Computed values

At the DFT (r2SCAN) level, a (11-20)-oriented trigonal MnO6Sb2 surface [P-31m] (thickness t = 7.8 Å) shows a highest spin magnetic moment among all atomic sites of 4.388 Bohr magnetons.

According to DFT-PBEsol, tetragonal MgO2V [I4_1/amd] has a highest spin magnetic moment among all atomic sites of 2.033 Bohr magnetons.

According to HISS, a ruthenium dopant on a tantalum site (6-fold site) in orthorhombic HLiO7SrTa2 [Ama2] (25% Ru doping) (remark: doubtful: differences from other cells or methods may come from unequal k-meshes, smearings or other settings) has a highest spin magnetic moment among all atomic sites of 1.845 Bohr magnetons.

According to DFT (r2SCAN), La substituting for Sr in Sr2IrNiO6 [I4/m] (1 in 8) has a highest spin magnetic moment among all atomic sites of 1.750 Bohr magnetons.